Calculated properties

We ran rev-vdW-DF2 on Hf2TiSiO8 (space group No. 10) (at 3 GPa) and found that its calculated minimum direct energy gap is 2.191 eV.